| compound | space group | case | functional | net magnetic moment of the simulation cell (spin only) [μ_B] | maximum site-projected spin moment [μ_B] |
|---|---|---|---|---|---|
| La2ZnCrO6 | R-3 | neutral Cr vacancy, 40-atom cell | GGA-PBEsol | 2 | 0.663 |